Computed values

[TM] SrAuAs (P63/mmc), (11-20) surface, 8.9 Å film: calculated direct gap E_g,dir = 0.480 eV
[r2SCAN] Sr₂Au(001) slab (Pnnm), slab thickness = 11.2 Å: surface energy per unit area = 0.54 J m⁻²